Simulation summary

zero-bias MIM junction of FE Hf0.5Zr0.5O2(001) (Pca2_1) with Mo(110) on both sides, 8 cation planes thick, ordered alloy, bcc Mo strained to fit the film, abrupt single-domain model, polarization counted from cubic fluorite, with Mg in place of all the outermost cations and 1 O removed for each outermost cation at its top interface, polarized away from the top interface
functional: RPBE on r2SCAN+rVV10 geometries
remark: not checked against measurements; the film became distorted at an interface
out-of-plane electric field in the film (negative when opposite to the polarization): -6.4 MV/cm